First-principles data

* bare NiAl(110), ordered monolayer of the phosphonic acid C10H6F17O3P (R-PO(OH)2 → RPO3* + H2, R = 1H,1H,2H,2H-perfluorodecyl), 2.47 molecules per nm², 2 per cell: rev-vdW-DF2 (remark: not checked against measurements) per-molecule reaction energy ΔE_r (from the uncoated surface and gaseous reactant, ΔE_r < 0 favorable) -2.79 eV, monolayer formation energy per unit area from the uncoated surface and the gas (negative if favourable) -6.9 eV/nm², substrate work function before coating 4.89 eV
* bare rutile GeO₂(110), ordered monolayer of the carboxylic acid C19H38O2 (R-COOH → RCOO* + H*, R = octadecyl, H* on a surface anion), coverage 3.74 molecules nm⁻², 2 per surface cell: BEEF-vdW on rev-vdW-DF2 geometries (remark: not checked against measurements; sensitive to the slab's thickness) per-molecule reaction energy ΔE_r (from the uncoated surface and gaseous reactant, ΔE_r < 0 favorable) -2.75 eV
* clean Al(111) single-crystal surface, ordered monolayer of the amine C12H27N (R-NH2 → RNH2*, R = dodecyl), coverage 3.63 molecules nm⁻², 1 per surface cell: r2SCAN+rVV10 on rev-vdW-DF2 geometries (remark: not checked against measurements; a thicker slab binds a little more weakly) per-molecule reaction energy ΔE_r (from the uncoated surface and gaseous reactant, ΔE_r < 0 favorable) -1.66 eV
* bare tetragonal SrTiO3(001), TiO2-ended, ordered monolayer of the thiol C12H26S (R-SH → RS* + H*, R = dodecyl, H* on a surface anion), 4.95 molecules per nm², 3 per cell: BEEF-vdW on rev-vdW-DF2 geometries (remark: not checked against measurements; protons moved, so the layer isn't quite the equation's product) per-molecule reaction energy ΔE_r (from the uncoated surface and gaseous reactant, ΔE_r < 0 favorable) -1.44 eV
* uncoated RuO₂(110) substrate, ordered monolayer of the phosphonic acid C4H11O3P (R-PO(OH)2 → RPO3H* + H*, R = butyl, H* on a surface anion), coverage 5.1 molecules nm⁻², 2 per surface cell: BEEF-vdW on rev-vdW-DF2 geometries (remark: not checked against measurements; r2SCAN+rVV10's magnetism here may be an artefact; not every molecule is bonded to the surface; a proton has passed between the heads, so the equation gives their average form; without spin, though the layer may be magnetic) per-molecule reaction energy ΔE_r (from the uncoated surface and gaseous reactant, ΔE_r < 0 favorable) -2.01 eV
* clean anatase TiO₂(101) surface, ordered monolayer of the thiol C7H8S (R-SH → RS* + H*, R = benzyl, H* on a surface anion), coverage 5.17 molecules nm⁻², 2 per surface cell: rev-vdW-DF2 (remark: not checked against measurements; protons moved, so the layer isn't quite the equation's product) per-molecule reaction energy ΔE_r (from the uncoated surface and gaseous reactant, ΔE_r < 0 favorable) -0.93 eV, monolayer formation energy per unit area from the uncoated surface and the gas (negative if favourable) -4.8 eV/nm²
* clean Nb(110) single-crystal surface, ordered monolayer of the carboxylic acid C19H38O2 (R-COOH → RCOO* + ½ H2, R = octadecyl), coverage 5.21 molecules nm⁻², 2 per surface cell: r2SCAN+rVV10 on rev-vdW-DF2 geometries (remark: not checked against measurements; a carboxylate has bent over, and binds through its carbon too) per-molecule reaction energy ΔE_r (from the uncoated surface and gaseous reactant, ΔE_r < 0 favorable) -4.71 eV
* bare wurtzite ZnO(10-10), ordered monolayer of the thiol C2H6S (R-SH → RS* + H*, R = ethyl, H* on a surface anion), 3.98 molecules per nm², 2 per cell: r2SCAN+rVV10 on rev-vdW-DF2 geometries (remark: not checked against measurements) per-molecule reaction energy ΔE_r (from the uncoated surface and gaseous reactant, ΔE_r < 0 favorable) -2.11 eV
* clean Co(0001) single-crystal surface, ordered monolayer of the alkyne C8H6 (R-C≡CH → RCC* + ½ H2, R = phenyl), coverage 3.17 molecules nm⁻², 1 per surface cell: optB88-vdW on rev-vdW-DF2 geometries (remark: not checked against measurements) per-molecule reaction energy ΔE_r (from the uncoated surface and gaseous reactant, ΔE_r < 0 favorable) -2.36 eV
* unpassivated (0001) face of hexagonal La₂O₃, ordered monolayer of the sulfonic acid C6H6O3S (R-SO3H → RSO3* + H*, R = phenyl, H* on a surface anion), coverage 4.99 molecules nm⁻², 2 per surface cell: r2SCAN+rVV10 on rev-vdW-DF2 geometries (remark: not checked against measurements; includes a rearrangement of the surface) per-molecule reaction energy ΔE_r (from the uncoated surface and gaseous reactant, ΔE_r < 0 favorable) -2.73 eV
* uncoated AlN(101̄0) substrate, ordered monolayer of the amine C8H19N (R-NH2 → RNH2*, R = octyl), coverage 3.24 molecules nm⁻², 1 per surface cell: BEEF-vdW on rev-vdW-DF2 geometries (remark: not checked against measurements; protons moved, so the layer isn't quite the equation's product) per-molecule reaction energy ΔE_r (from the uncoated surface and gaseous reactant, ΔE_r < 0 favorable) -2.78 eV
* bare Pt(111), ordered monolayer of the phosphonic acid C2H7O3P (R-PO(OH)2 → RPO3H* + ½ H2, R = ethyl), 5 molecules per nm², 1 per cell: rev-vdW-DF2 (remark: not checked against measurements; includes a rearrangement of the surface) per-molecule reaction energy ΔE_r (from the uncoated surface and gaseous reactant, ΔE_r < 0 favorable) -0.91 eV, monolayer formation energy per unit area from the uncoated surface and the gas (negative if favourable) -4.5 eV/nm²